compound; symmetry; system; theory; remark; lowest optical phonon at the zone centre (negative if imaginary) [cm⁻¹]
Cu2NiSn; P4/mmm, no. 123; -; DFT (r2SCAN); -; 122.3
Os2As2TeSe; P-1; -; PET-OMat-S (machine-learned potential); -; 89.57
Zr8Ag4Zn3Hg; Immm; -; MACE-MPA-0 (machine-learned potential); -; 42.61
BaMg3O4; Cmmm, no. 65; -; rigid-ion Morse (force field); -; -158.4
Sr2YBiO2Te3; Cm, no. 8; -; SevenNet-l3i5 (machine-learned potential); -; 37.47
C2H4Sb4; Cc, no. 9; at 4.5 GPa; rVV10; -; 57.78
BeCu3Te4; P-43m, no. 215; -; SevenNet-0 (machine-learned potential); -; 31.14
Ti3VCrN5; R3m; -; PET-OMat-S (machine-learned potential); -; 113.7
ordered NaTa0.25Nb0.75N2; P-4, no. 81; -; SevenNet-l3i5 (machine-learned potential); -; 83.25
TiFe2Al; P4/mmm, no. 123; (100) in-plane biaxial strain of -2.25%, no out-of-plane cell relaxation; PET-OMat-S (machine-learned potential); -; 204.6
Ti4N2O5; I4cm; -; MACE-MPA-0 (machine-learned potential); -; 76.78
C5H7N3O3; P21/c, no. 14; at 6 GPa; SevenNet-0+D3(BJ) (machine-learned potential); -; 56.20
NbPd; P4/mmm, no. 123; -; MACE-MPA-0 (machine-learned potential); -; 128.0
Ti2CdI4; C2/m, no. 12; -; SOGGA; -; 17.66
Sr2AsCl; R-3m, no. 166; -; DFT-PBEsol; -; 86.34
Fe3Al2B2; Cmmm, no. 65; -; MACE-MPA-0 (machine-learned potential); -; 137.6
Ba2PbO2S2; P21/m, no. 11; -; MACE-MPA-0 (machine-learned potential); -; 37.10
MnCoPt2Ni2; P2/m; -; DFT-PBEsol; -; 71.74
MgIn2AlSn2; Ibam, no. 72; -; PET-OMat-S (machine-learned potential); -; 20.84
CoAuAgIn; F-43m, no. 216; -; MACE-MPA-0 (machine-learned potential); not the ground state; 86.46
ordered NbCoSi0.5Ge0.5; P-4m2, no. 115; -; DFT-PBEsol; -; 149.5
ScGeNO2; I212121, no. 24; -; MACE-MPA-0 (machine-learned potential); -; -113.9
ZrTa2SiC4; P3m1; -; DFT-PBEsol; -; 61.13
ordered Ba2Al0.5In0.5SnP; Pm, no. 6; -; PET-OMAD-S (machine-learned potential); -; 33.50